Calculated properties

According to GGA-PBEsol, orthorhombic Al2InLa2Sb (space group Imm2) ((001) plane strained biaxially by -3%, remaining dimensions unchanged) has a mean distance to the closest neighbouring atom of 2.792 Å, a shortest Al–neighbor distance in the first coordination shell of 2.513 Å and a longest Al bond length in the first coordination shell of 2.603 Å. At the rev-vdW-DF2 level, rhombohedral Bi2GeSnTe5 (space group R3m) ((0001) plane strained biaxially by -1.5%, remaining dimensions unchanged) shows a mean distance to the closest neighbouring atom of 3.012 Å, a shortest Ge–neighbor distance in the first coordination shell of 2.856 Å and a longest Ge bond length in the first coordination shell of 3.206 Å. At the GGA-PBEsol level, face-centered cubic Pd ((110) plane strained biaxially by -3%, remaining dimensions unchanged) shows a mean distance to the closest neighbouring atom of 2.657 Å, a shortest Pd–neighbor distance in the first coordination shell of 2.657 Å and a longest Pd bond length in the first coordination shell of 2.739 Å. At the GGA-PBE level, Ba2SrTi3O9 (space group Pmm2) (+3% shear strain between [100] and [001]) (remark: doubtful: the cells may differ in a second way, such as a distortion that only some of them made, so their differences needn't come from the stated change) shows a mean distance to the closest neighbouring atom of 2.057 Å, a shortest Sr–neighbor distance in the first coordination shell of 2.652 Å and a longest Sr bond length in the first coordination shell of 3.501 Å. At the LDA level, monoclinic HfO4Zr (space group Pc) ((100) plane strained biaxially by +2%, remaining dimensions unchanged) shows a mean distance to the closest neighbouring atom of 2.080 Å, a shortest O–neighbor distance in the first coordination shell of 2.043 Å and a longest O bond length in the first coordination shell of 2.289 Å. According to GGA-PBEsol, rhombohedral AlAs5Ga2In2 (space group R3m) ([11-20], [1-100] shear strain component = +3.6%) has a mean distance to the closest neighbouring atom of 2.481 Å, a shortest Al–neighbor distance in the first coordination shell of 2.445 Å and a longest Al bond length in the first coordination shell of 2.516 Å. According to GGA-PBE, tetragonal CeFeIrP2 (space group I-4m2) (using the CeFeCoP2 cell parameters) has a mean distance to the closest neighbouring atom of 2.411 Å and a mean Ir-site bond distance (CN = 4) of 2.267 Å. According to r2SCAN+D3(BJ), orthorhombic AlPSe4 (space group I222) (using the AlPS4 cell parameters) has a mean distance to the closest neighbouring atom of 2.231 Å and a mean Se-site bond distance (CN = 2) of 2.282 Å.